Simulation summary

Ge substituting for Al at the Σ5 (310)[001] symmetric tilt grain boundary in θ-CuAl2, one solute atom per 0.91 nm² / r²SCAN (remark: not checked against measurements) / min E_seg vs. substitutional solute in bulk CuAl2 (E_seg < 0: segregation favored) -0.17 eV
substitutional Sn (for Cu) at the Al-terminated θ-CuAl2 (001) ‖ TiN (001) coincidence-site interface, solute coverage 1 atom per 0.72 nm², 1:4 coincidence cell, 0° rotation, TiN strained 0.3% and 0.3% / PBEsol (remark: not checked against measurements; an idealized interface, with no sites tried inside the TiN; the solute relaxes over 1 Å off that site) / min E_seg vs. substitutional solute in bulk CuAl2 (E_seg < 0: segregation favored) 0.11 eV